Computed values

compound & space group & functional & remark & result \\
\hline
Pt$_{2}$SiP$_{6}$ & P2$_{1}$/c & DFT-r2SCAN & - & computed smallest direct band-gap energy E$_{g}$,dir 0.94 eV \\
Tl(IO$_{3}$)(SeO$_{4}$) & P1 & r2SCAN+rVV10 & - & total magnetic moment per atom 0.0 μB/atom \\
Cu$_{4}$Al$_{5}$Si$_{4}$O$_{18}$ & Pm & r2SCAN+U+rVV10 & the magnetic order is undecided & maximum local magnetic moment 0.69 μB; μ_0M_s 0.04 T; energy gain of the FM state over the most stable alternative spin configuration 0.0 meV per magnetic atom \\
MnMo$_{17}$S$_{36}$ & Amm2 & HSE06+D3 & - & computed band gap E$_{g}$ 0.6 eV \\